DFT results

At the rev-vdW-DF2 level, PtSeTe (P-3m1, #164) shows a density of 9.769 g/cc, a mean NN distance of 2.629 angstrom, an a of 3.936 angstrom, a unit-cell parameter c of 20.36 angstrom and an average nearest-neighbor distance at the 6-coordinate Pt site of 2.634 angstrom. According to r2SCAN+rVV10, Mg4MnSe4Te (I-4) has a direction-averaged hole mass m_h (harmonic mean) of 0.544 m0 and a highest spin magnetic moment among all atomic sites of 4.460 μ_B. According to DFT (PBEsol), AgKO2 (Pmmm, #47) has a volume per atom of 15.5 Å³/atom. At the LAK level, P2PbSi (P3m1, #156) (-4.5% equibiaxial strain in (0001), other strain components zero) shows a density of states within about 0.2 eV of the Fermi energy of 0.145 states/eV per atom. At the DFT (PBEsol) level, CoNiPtRh (Pmmm, #47) shows a theoretical bandgap energy of 0.00 eV. At the r2SCAN+rVV10 level, MoS7Sn3Te (P3m1, #156) shows a density of states within about 0.4 eV of the Fermi energy of 0.364 states/eV per atom. At the HLE17 level, Cr2S8Sr3 (R-3m, #166) shows a theoretical bandgap energy of 0.00 eV. According to PET-OMat-S (machine-learned potential), Zr4RuAu (P4/mmm) has a bulk modulus of 122 GPa. According to DFT (PBEsol), Cd2Mg2Se3Te (C2, #5) has a ΔE_f of -0.81 eV per atom. According to HLE17, Sc4AsSe3 (Cmmm) (+3% uniaxial strain along [010], other dimensions held) has a density of states within about 0.2 eV of the Fermi energy of 0.666 states/eV per atom. According to rev-vdW-DF2, CdSnS2 (Amm2) has a density of states within about 0.2 eV of the Fermi energy of 0.166 states/eV per atom and a ⟨v_F⟩ of 3.806 10⁵ m/s. At the MACE-MPA-0 (machine-learned potential) level, HfTi2C2 (P63/mmc) shows an elastic stiffness constant C11 of 377.3 GPa, an elastic stiffness constant C12 of 97.41 GPa, an elastic stiffness constant C13 of 64.62 GPa, an elastic stiffness constant C33 of 246.4 GPa and an elastic stiffness constant C44 of -84.73 GPa.